Simulation summary

At the PBEsol level, a sheet of ZrCl (bilayer, 180° twist, Cl on top of Zr) (remark: doubtful) shows an electronic density of states near the Fermi level (within about 0.2 eV) of 0.250 states/eV per atom.
At the rev-vdW-DF2 level, a sheet of FeBr2 (two layers, parallel, Br over Br) shows an electronic density of states near the Fermi level (within about 0.2 eV) of 0.948 states/eV per atom, a degree of spin polarisation around EF of -100 %, a max. atomic spin moment ms of 3.451 μ_B and an interlayer binding energy of the bilayer of 0.163 J/m2.
According to PBE, a sheet of InGaO2 (bilayer, 180° twist, O on top of In) (remark: doubtful) has an electronic density of states near the Fermi level (within about 0.2 eV) of 0.091 states/eV per atom.
At the LDA level, a sheet of TiSe2 shows an electronic density of states near the Fermi level (within about 0.2 eV) of 0.312 states/eV per atom.
At the rev-vdW-DF2 level, a sheet of CrPI (bilayer, 0° twist, P at the hollow site) shows an electronic density of states near the Fermi level (within about 0.2 eV) of 0.612 states/eV per atom, a degree of spin polarisation around EF of 98.91 %, a max. atomic spin moment ms of 2.381 μ_B and an interlayer binding energy of the bilayer of 0.448 J/m2.
According to PBEsol, a sheet of HfTe2 (bilayer, 180° twist, Te on top of Hf) has an electronic density of states near the Fermi level (within about 0.2 eV) of 0.289 states/eV per atom.
At the PBEsol level, a sheet of VS2 (bilayer, 180° twist, S on top of V) shows an electronic density of states near the Fermi level (within about 0.2 eV) of 0.667 states/eV per atom, a degree of spin polarisation around EF of -14.09 % and a max. atomic spin moment ms of 0.516 μ_B.
At the LDA level, a sheet of YInCl2 (bilayer, parallel stacking, Cl over Cl) shows an electronic density of states near the Fermi level (within about 0.2 eV) of 0.973 states/eV per atom and an interlayer binding energy of the bilayer of 0.116 J/m2.
At the rev-vdW-DF2 level, a sheet of HgGeSe2 (two layers, turned 180°, Se over Hg) shows an electronic density of states near the Fermi level (within about 0.2 eV) of 0.171 states/eV per atom and an interlayer binding energy of the bilayer of 0.287 J/m2.
According to r2SCAN, a sheet of TaSTe (parallel-stacked bilayer, S on top of Ta) has an electronic density of states near the Fermi level (within about 0.2 eV) of 0.702 states/eV per atom.
At the PBE+D3(BJ) level, a sheet of Al2GeI2 (two layers, turned 180°, I over Al) shows an electronic density of states near the Fermi level (within about 0.2 eV) of 0.213 states/eV per atom and an interlayer binding energy of the bilayer of 0.273 J/m2.
At the PBE+D3 level, a sheet of Ge2P2Te (bilayer, parallel stacking, P over P) shows an electronic density of states near the Fermi level (within about 0.2 eV) of 0.265 states/eV per atom.
At the r²SCAN+D3(BJ) level, a sheet of TaS2 (bilayer, parallel stacking, S over S) shows an electronic density of states near the Fermi level (within about 0.2 eV) of 0.506 states/eV per atom and an interlayer binding energy of the bilayer of 0.300 J/m2.
According to r²SCAN+rVV10, a sheet of SnSTe (two layers, parallel, Te over S) has an electronic density of states near the Fermi level (within about 0.2 eV) of 0.302 states/eV per atom and an interlayer binding energy of the bilayer of 0.172 J/m2.
According to LDA, a sheet of HfSeTe (two layers, parallel, Te over Hf) has an electronic density of states near the Fermi level (within about 0.2 eV) of 0.233 states/eV per atom.
According to LDA, a sheet of CoTe2 has an electronic density of states near the Fermi level (within about 0.2 eV) of 0.646 states/eV per atom.